Y<sub>4</sub>GeCBi (space group Cmcm) by r²SCAN => Bader volume averaged over Y sites 17.3 Å³, Bader volume averaged over Ge sites 43.1 Å³, Bader volume averaged over C sites 18.0 Å³, Bader volume averaged over Bi sites 46.5 Å³
Ta<sub>2</sub>VRu (space group P4/mmm) by r²SCAN => Bader volume averaged over Ta sites 15.9 Å³, Bader volume averaged over V sites 11.8 Å³, Bader volume averaged over Ru sites 18.6 Å³
MgHf<sub>2</sub>P<sub>3</sub> (space group P-3m1) by r²SCAN => Bader volume averaged over Mg sites 5.8 Å³, Bader volume averaged over Hf sites 13.1 Å³, Bader volume averaged over P sites 26.0 Å³
Na5Tb4Si4O16F (space group I-4) by r²SCAN => Bader volume averaged over Na sites 8.6 Å³, Bader volume averaged over Tb sites 13.2 Å³, Bader volume averaged over Si sites 2.7 Å³, Bader volume averaged over O sites 15.3 Å³, Bader volume averaged over F sites 11.7 Å³
MnIrO4 (space group Cmmm) by r²SCAN+U => Bader volume averaged over Mn sites 7.3 Å³, Bader volume averaged over Ir sites 11.4 Å³, Bader volume averaged over O sites 10.6 Å³
Ni<sub>3</sub>Pt<sub>2</sub>Al<sub>4</sub> (space group C2/m) by r²SCAN => Bader volume averaged over Ni sites 14.3 Å³, Bader volume averaged over Pt sites 25.1 Å³, Bader volume averaged over Al sites 5.6 Å³
Cr2FeIr (space group Immm) by r²SCAN => Bader volume averaged over Cr sites 10.8 Å³, Bader volume averaged over Fe sites 11.6 Å³, Bader volume averaged over Ir sites 20.0 Å³
Na3CrNp2S6 (space group C2/m) by r²SCAN => Bader volume averaged over Na sites 9.4 Å³, Bader volume averaged over Cr sites 10.9 Å³, Bader volume averaged over Np sites 20.5 Å³, Bader volume averaged over S sites 31.0 Å³
ordered SnTe<sub>0.5</sub>Se<sub>0.5</sub> (space group Pmc2<sub>1</sub>) by r²SCAN+rVV10 => Bader volume averaged over Sn sites 25.7 Å³, Bader volume averaged over Te sites 36.3 Å³, Bader volume averaged over Se sites 31.7 Å³
Ba<sub>2</sub>LaCu<sub>3</sub>O<sub>6</sub> (space group P4/mmm) by r²SCAN+U => Bader volume averaged over Ba sites 23.9 Å³, Bader volume averaged over La sites 17.0 Å³, Bader volume averaged over Cu sites 14.0 Å³, Bader volume averaged over O sites 12.7 Å³
Ca<sub>7</sub>Au<sub>3</sub> (space group P6<sub>3</sub>mc) by r²SCAN => Bader volume averaged over Ca sites 21.2 Å³, Bader volume averaged over Au sites 54.6 Å³
PuNp₂Ca₃N₆ (space group C2/m, monoclinic) by r²SCAN => Bader volume averaged over Ca sites 12.4 Å³, Bader volume averaged over Np sites 17.0 Å³, Bader volume averaged over Pu sites 17.2 Å³, Bader volume averaged over N sites 15.5 Å³
BaPd<sub>2</sub>In<sub>5</sub> (space group Immm) by r²SCAN => Bader volume averaged over Ba sites 28.5 Å³, Bader volume averaged over Pd sites 23.4 Å³, Bader volume averaged over In sites 24.1 Å³
AgTeF5 (space group C2/c) by r²SCAN => Bader volume averaged over Ag sites 21.1 Å³, Bader volume averaged over Te sites 13.5 Å³, Bader volume averaged over F sites 16.8 Å³
Y<sub>3</sub>Al<sub>2</sub>Ge<sub>4</sub> (space group C2/m) by r²SCAN => Bader volume averaged over Y sites 16.3 Å³, Bader volume averaged over Al sites 10.1 Å³, Bader volume averaged over Ge sites 31.4 Å³
Na<sub>6</sub>Cl<sub>5</sub>F (space group C2/m) by r²SCAN => Bader volume averaged over Na sites 9.0 Å³, Bader volume averaged over Cl sites 33.8 Å³, Bader volume averaged over F sites 21.7 Å³
Na<sub>5</sub>IrO<sub>6</sub> (space group C2/m) by r²SCAN => Bader volume averaged over Na sites 7.9 Å³, Bader volume averaged over Ir sites 10.3 Å³, Bader volume averaged over O sites 15.3 Å³
Ba2BiRhO6 (space group Fm-3m) by r²SCAN => Bader volume averaged over Ba sites 23.1 Å³, Bader volume averaged over Bi sites 15.1 Å³, Bader volume averaged over Rh sites 10.2 Å³, Bader volume averaged over O sites 13.2 Å³
Cs<sub>3</sub>RbCa<sub>2</sub>F<sub>9</sub> (space group P-3m1) by r²SCAN => Bader volume averaged over Cs sites 36.7 Å³, Bader volume averaged over Rb sites 22.8 Å³, Bader volume averaged over Ca sites 11.4 Å³, Bader volume averaged over F sites 17.6 Å³
Y<sub>2</sub>NbIr<sub>4</sub>Ga<sub>3</sub> (space group P-4m2) by r²SCAN => Bader volume averaged over Y sites 15.3 Å³, Bader volume averaged over Nb sites 15.0 Å³, Bader volume averaged over Ir sites 24.4 Å³, Bader volume averaged over Ga sites 13.7 Å³
CsYBeSe3 (space group Cmcm) by r²SCAN+rVV10 => Bader volume averaged over Cs sites 37.5 Å³, Bader volume averaged over Y sites 14.7 Å³, Bader volume averaged over Be sites 2.7 Å³, Bader volume averaged over Se sites 38.9 Å³
Ni<sub>2</sub>InS<sub>3</sub> (space group Pc) by r²SCAN => Bader volume averaged over Ni sites 13.1 Å³, Bader volume averaged over In sites 18.4 Å³, Bader volume averaged over S sites 23.6 Å³
RbPuTe<sub>2</sub> (space group R-3m) by r²SCAN+rVV10 => Bader volume averaged over Rb sites 30.0 Å³, Bader volume averaged over Pu sites 23.7 Å³, Bader volume averaged over Te sites 50.3 Å³
HfFe<sub>4</sub>Sb (space group F-43m) by r²SCAN => Bader volume averaged over Hf sites 13.9 Å³, Bader volume averaged over Fe sites 13.0 Å³, Bader volume averaged over Sb sites 21.4 Å³